Computed values

Task: estimate the HSE06 ΔSCF on r2SCAN+rVV10 geometries result for an O atom (in HO2; bonded to H and O, and to Hf of the surface; donating an H bond to O) of reacted H2O2 (split into HO2 (on Hf) and H (on O)) on bare monoclinic HfO2(001) (coverage 0.95 per nm²) (remark: its lab check passed, but had no case like this; the surface is metastable, as it has a lower form; other products may be lower; less sure, as electrons probably drifted into a level that the hole pulls down).
Answer: O 1s core ionization energy (relative to the vacuum level of the surface with no adsorbate, calibrated using one experimental peak) 539.22 eV and O 1s relative binding energy (substrate line set to zero) 3.18 eV

Task: estimate the r2SCAN+rVV10 result for the reaction Ga* + 3 HCl(g) + 2 THF(g) → Ga vacancy holding 3 H + GaCl3(THF)2(g) at a top Ga atom (originally bonded to 3 O) on adsorbate-free β-Ga$_2$O$_3$(010) (A = 1.37 nm² per surface cell) (remark: not checked against measurements; the surface is metastable, as it has a lower form).
Answer: energy of the overall reaction per atom removed -5.76 eV